ferroelectric orthorhombic HfO2, Y-on-Hf substitution paired with an Y-on-Hf substitution, charge -1, spin 1/2, about C1 symmetry, nucleus: O with 2 Hf at 2.12 to 2.15 Å, 1 O at 2.37 Å and 1 Y at 2.38 Å, with the most spin by r²SCAN on HSE06 geometries (remark: this charge is never the stable one; the electron may be partly the host's own; in a test radical the isotropic part was over 25% off the all-electron value) -> isotropic hyperfine interaction with the oxygen-17 nucleus -77.5 MHz, axial component of the ¹⁷O hyperfine tensor, (A∥ − A_iso)/2 -90.4 MHz